| Crystal | Space group | Case | Functional | Remark | Result |
|---|---|---|---|---|---|
| Ag2ZnSiS4 | I-42m | - | WC | - | hole mass (harmonic mean over directions) 1.005 m_e |
| Zr₃Pd₄As₄ | I4̄2m | - | PBEsol | - | bulk modulus 120 GPa |
| ScZnAlO₄ | R3m | - | MACE-MPA-0 (machine-learned potential) | - | lowest optical phonon at the zone centre (negative if imaginary) 104.4 cm⁻¹ |
| Nb₄CN₃ | Fmm2 | - | rev-vdW-DF2 | doubtful: it includes the strain energy of another functional's geometry | energy of mixing from NbN and NbC in the P-6m2 structure -34.06 meV/atom |
| Ti₃Mo | Cmmm | - | PET-OMAD-S (machine-learned potential) | - | lowest optical phonon at the zone centre (negative if imaginary) 65.97 cm⁻¹ |
| Ba₂GaNbO₆ | Fm3̄m | under biaxial strain of +3% in the (111) plane, other dimensions fixed | PBEsol | without LO-TO splitting | highest zone-center phonon frequency 702 cm-1 |
| Sr2MgZn | R3m | - | MS-B86bl | - | formation energy 0.0 eV/atom |
| BaIr₂Sn₂ | I4/mmm | - | SevenNet-l3i5 (machine-learned potential) | - | elastic constant C11 99.35 GPa; elastic constant C12 30.68 GPa; elastic constant C13 57.06 GPa; elastic constant C33 72.88 GPa; elastic constant C44 -63.42 GPa |
| ZnPbF₆ | R3̄ | under uniaxial strain of +3% in the [11̄00] direction | mBJ | - | theoretical band gap 3.3 eV |
| LiCuS | F4̄3m | - | SG4 | doubtful | mean electronic relative permittivity 7.564; long-wavelength refractive index (mean over directions) 2.750 |
| LaYCdZn | P4mm | - | MACE-MPA-0 (machine-learned potential) | - | elastic constant C44 33.18 GPa; Poisson's ratio (Hill average) 0.293; longitudinal speed of sound in a polycrystal 3.480 km/s; transverse speed of sound in a polycrystal 1.881 km/s; elastic Debye temperature 209.6 K |
| CaLaAuCu | P3m1 | - | LDA | - | density of states within about 0.2 eV of the Fermi level 0.907 states/eV per atom; mean Fermi velocity 2.767 10⁵ m/s |
| ScO2 | P-1 | +1% uniaxial strain along [001] | HSE06 | - | theoretical band gap 0.0 eV |
| TiNiAl₂ | Cmcm | - | LDA | - | formation energy -0.5 eV/atom |
| BeHg₃TeS₃ | R3m | - | mBEEF | - | volume 25 Å³/atom |
| Ba3Sr3S2Se4 | C2 | - | r²SCAN | - | formation energy -2.4 eV/atom |